First-principles data

When the pre-reactive complex for gas-phase ligand exchange between WF6 and AlCl3 to form WClF5 and AlCl2F (spin multiplicity 1) is calculated with ωB97X-D3(BJ), the molar entropy at 298 K and 1 bar referenced to the isolated reactants is -136.4 J/(mol K) and the overall charge on the first reactant's atoms by Hirshfeld (stockholder) partitioning is 0.28 e.
We ran ωB97X-D3(BJ) on the reactant complex of the gas-phase reaction HCl + Si(NH2)3 → H + SiCl(NH2)3 (doublet; second reactant: a molecular model of a K centre, which is a threefold Si with an unpaired electron; surface modeled: silicon nitride) and found that its molar entropy at 298 K and 1 bar referenced to the isolated reactants is -122.5 J/(mol K), its H···N separation in the additional bonding contact between the reactants is 1.72 Å, its order of the additional hydrogen-nitrogen bond between the two reacting species from Mayer analysis is 0.13, its overall charge on the first reactant's atoms by Hirshfeld (stockholder) partitioning is -0.14 e and its excess of spin-up over spin-down electrons on the first reactant's atoms is 0.01.
When the reactant adduct in the vapor-phase protolysis step IrF6 + CH3OH → Ir(CH3O)F5 + HF (spin multiplicity 4) is calculated with ωB97X-D3(BJ), the molar entropy at 298 K and 1 bar referenced to the isolated reactants is -118.7 J/(mol K), the overall charge on the first reactant's atoms by Hirshfeld (stockholder) partitioning is -0.45 e and the excess of spin-up over spin-down electrons on the first reactant's atoms is 2.00.
When an intermediate of the gas-phase reaction Si(CH3)3(N(CH3)2) + Si(NH2)4 → Si(CH3)3(NH2) + Si(NH2)3(N(CH3)2) (singlet, with both the old and the new bonds; second reactant: a molecular model of an amino group; surface modeled: silicon nitride) is calculated with ωB97X-D3(BJ), the molar entropy at 298 K and 1 bar referenced to the isolated reactants is -215.5 J/(mol K) and the overall charge on the first reactant's atoms by Hirshfeld (stockholder) partitioning is 0.07 e.
We ran ωB97X-D3(BJ) on the reactant complex of the gas-phase reaction HfCp2Cl2 + Si(NH2)3 → HfCp2Cl + SiCl(NH2)3 (doublet; second reactant: a molecular model of a K centre, which is a threefold Si with an unpaired electron; surface modeled: silicon nitride) and found that its molar entropy at 298 K and 1 bar referenced to the isolated reactants is -188.5 J/(mol K), its Hf···Si separation in the additional bonding contact between the reactants is 2.96 Å, its order of the additional hafnium-silicon bond between the two reacting species from Mayer analysis is 0.46, its overall charge on the first reactant's atoms by Hirshfeld (stockholder) partitioning is -0.09 e and its excess of spin-up over spin-down electrons on the first reactant's atoms is 0.44.
When an intermediate of the gas-phase silylation Rh(C2H4)2(acac) + SiH4 → Rh(C2H4)2(SiH3) + Hacac (singlet, whose only reacting bonds are the old Rh-O and the new Rh-Si; Hacac: acetylacetone (enol), acac: acetylacetonate) is calculated with ωB97X-D3(BJ), the molar entropy at 298 K and 1 bar referenced to the isolated reactants is -131.4 J/(mol K), the Rh···H separation in the additional bonding contact between the reactants is 1.54 Å, the order of the additional rhodium-hydrogen bond between the two reacting species from Mayer analysis is 0.78 and the overall charge on the first reactant's atoms by Hirshfeld (stockholder) partitioning is 0.18 e.
We ran ωB97X-D3(BJ) on the precomplex for the vapor-phase addition of CH3CH2OH to cyclic OSiH2OSiH2 forming CH3CH2OSiH2OSiH2OH (singlet; second reactant: a molecular model of a siloxane ring of two Si; surface modeled: silica) and found that its molar entropy at 298 K and 1 bar referenced to the isolated reactants is -143.0 J/(mol K) and its overall charge on the first reactant's atoms by Hirshfeld (stockholder) partitioning is 0.18 e.
When the reactant complex of the gas-phase protolysis TaCl5 + (CH3)2NNH2 → Ta(CH3N(CH3)NH)Cl4 + HCl (singlet) is calculated with ωB97X-D3(BJ), the molar entropy at 298 K and 1 bar referenced to the isolated reactants is -172.9 J/(mol K) and the overall charge on the first reactant's atoms by Hirshfeld (stockholder) partitioning is -0.24 e.